First-principles data

Compound  Space group  Method  Remark  Calculated band-gap energy [eV]
KCu2VCl8  P-1  HSE06 hybrid DFT  -  0.8
C14H30N4O10  P-1, No. 2  HSE06 hybrid DFT  -  4.5
thallium cadmium chloride (Tl2Cd3Cl8)  C2/m, No. 12  HSE06 hybrid DFT  -  4.5
MgRuTaO6  P42nm  r2SCAN meta-GGA  -  1.1
TlCu2AsCl6  R-3  HSE06 hybrid DFT  -  3.0
CuNi2Fe3(PO4)6  R3  HSE06 hybrid DFT  -  0.0
barium titanium telluride (BaTiTe3)  P63/mmc, No. 194  HSE06 hybrid DFT  -  0.0
ordered Rb0.5Na0.5SnBr3  R3, No. 146  HSE06 hybrid DFT  -  2.3
ordered Zr2Sn0.5Si0.5  P4/mcc, No. 124  r2SCAN meta-GGA  -  0.0
K2NaCu2Br6  C2/m  r2SCAN+U+rVV10  -  0.0
C16H14N4NiO6S4  P-1, No. 2  HSE06 hybrid DFT  -  2.6
SrTeSe2  P1  HSE06 hybrid DFT  -  0.9
K3La2HoTe6  C2/m  HSE06 hybrid DFT  4f levels left out  2.1
Y2RhGa3 intermetallic  Cm, No. 8  r2SCAN meta-GGA  -  0.0
cerium bromide (CeBr8)  C2/c, No. 15  HSE06 hybrid DFT  -  1.6
AgOsOCl4  P-1, No. 2  HSE06 hybrid DFT  -  0.0
thallium copper thorium telluride (Tl2Cu2ThTe4)  C2/m, No. 12  HSE06 hybrid DFT  -  1.0
Cs2Pt(CN)4  Imma, No. 74  HSE06 hybrid DFT  -  4.0
B2 YIr  -  r2SCAN meta-GGA  -  0.0
cesium potassium aluminum antimonide (Cs2KAlSb2)  Ibam, No. 72  HSE06 hybrid DFT  -  1.7
TaPd6Ag3  P21/m  r2SCAN meta-GGA  -  0.0
C14H16N2S  P-1, No. 2  HSE06 hybrid DFT  -  4.0
Cd3GeO5  P4/nmm, No. 129  HSE06 hybrid DFT  -  1.9
tantalum rhodium carbide (Ta4RhC2)  Cmcm, No. 63  r2SCAN meta-GGA  -  0.0
K2TaSbO6  Fm-3m, No. 225  HSE06 hybrid DFT  -  4.4
calcium cobalt oxide (CaCoO3)  C2/c, No. 15  r2SCAN+U  -  0.0
praseodymium scandium sulfide (PrSc3S6)  P21/m, No. 11  HSE06 hybrid DFT  4f levels left out  1.4
Ni3Pa(BO3)4  C2  HSE06 hybrid DFT  -  0.4
cesium bismuth beryllium chloride (CsBiBe2Cl8)  R-3, No. 148  r2SCAN+rVV10  -  3.9
zinc iron tungsten oxide (Zn2FeWO6)  P1, No. 1  HSE06 hybrid DFT  -  2.1
C14H10N2O6V  P-1, No. 2  HSE06 hybrid DFT  -  3.4
lanthanum nickel oxide (La4NiO8)  Cmmm, No. 65  HSE06 hybrid DFT  -  2.2